According to DFT-PBEsol, HgZn3Te4 [P3m1] (remark: doubtful: the gap is so narrow that the bands may be inverted) has an electron effective mass of 0.03 m_e.
At the DFT-PBEsol level, Re$_2$O$_4$Cl$_5$ [P1, no. 1] (+1.5% biaxial strain parallel to (001)) (remark: doubtful) shows an electron effective mass of 3.83 m_e.
At the DFT (r2SCAN) level, KSrHfBiO6 [F-43m] (+2.25% biaxial strain in the (001) plane) (remark: doubtful) shows an electron effective mass of 0.35 m_e.
At the DFT-PBEsol level, a nanosheet of Al$_4$TeSe$_2$S (uniaxial strain of +4% in the sheet plane, transverse to the shortest primitive vector) shows an electron effective mass of 0.52 m_e.
At the GFN1-xTB (tight binding) level, SiGe [Imm2, no. 44] ((010) plane strained biaxially by +1%, remaining dimensions unchanged) (remark: doubtful: the gap is so narrow that the bands may be inverted) shows an electron effective mass of 0.26 m_e.
At the revPBE level, NbScSr$_2$O$_6$ [P4/mmm, no. 123] shows an electron effective mass of 0.45 m_e.
According to PBE+D3(BJ), SnSSe [P$\bar{3}$m1, no. 164] (+0.5% biaxial strain parallel to (0001)) has an electron effective mass of 0.32 m_e.
According to DFT (LDA), Zn$_2$GeSiN$_4$ [Pc, no. 7] has an electron effective mass of 0.26 m_e.
According to PBE+D3, Ca$_3$AsCl$_3$ [Pm$\bar{3}$m, no. 221] has an electron effective mass of 0.44 m_e.
According to DFT-PBE, NbTaK$_2$O$_6$ [P4/mmm, no. 123] (remark: doubtful) has an electron effective mass of 0.39 m_e.
According to GFN1-xTB (tight binding), SnSi$_5$C$_6$ [P3m1, no. 156] (under 1.5 GPa pressure) has an electron effective mass of 0.74 m_e.
According to DFT-PBEsol, VTaO$_5$ [P2$_1$/m, no. 11] has an electron effective mass of 2.63 m_e.
At the GLLB-SC level, CdPbSe$_2$ [P3m1, no. 156] shows an electron effective mass of 0.40 m_e.
According to DFT-PBEsol, AlGaSc$_2$O$_6$ [Cm, no. 8] (uniaxial strain ε = -1.5% along [100]) has an electron effective mass of 0.50 m_e.
According to DFT-PBE, Li2TaNbO6 [R-3] has an electron effective mass of 0.63 m_e.
According to DFT-PBE, Sc4HfZrO10 [Amm2] has an electron effective mass of 2.16 m_e.
According to RPBE, Ag$_2$KCs$_3$As$_2$ [Pm, no. 6] has an electron effective mass of 0.32 m_e.
According to DFT-PBEsol, Ga3SbN4 [Cm] (remark: doubtful: the gap is so narrow that the bands may be inverted) has an electron effective mass of 0.35 m_e.
At the DFT (LDA) level, LiNaAs$_2$Se$_4$ [Cm, no. 8] (uniaxial strain ε = -2% along [010]) (remark: doubtful) shows an electron effective mass of 0.09 m_e.
According to DFT (LDA), Al3Ga5N8 [Pmm2] has an electron effective mass of 0.27 m_e.
According to DFT (LDA), BAl$_5$N$_5$P [P3m1, no. 156] (remark: doubtful) has an electron effective mass of 0.66 m_e.
At the PW91 level, Ga$_2$PAs [P$\bar{4}$m2, no. 115] (+0.5% biaxial strain parallel to (100)) shows an electron effective mass of 0.04 m_e.
At the DFT (r2SCAN) level, GeCSi$_2$O$_8$ [C2, no. 5] shows an electron effective mass of 0.60 m_e.
At the DFT (r2SCAN) level, SnTiBa$_2$O$_6$ [Amm2, no. 38] shows an electron effective mass of 0.43 m_e.